Experiment gives BiOCl (P4/nmm) a density of 7.76 g/cm³ (bismoclite, calculated from unit cell, X-ray density). r2SCAN+rVV10 gives tetragonal bismuth oxychloride (space group P4/nmm, no. 129) a density of 7.76 g/cm³, an energy above competing phases of -121 meV/atom and a cohesive energy of 3.74 eV/atom.